Simulation summary

- ScSeCl in F-43m: r2SCAN (remark: doubtful) average electron effective mass 1.36 m₀
- In6PSb2As3 in C2: PBEsol formation energy -0.14 eV/atom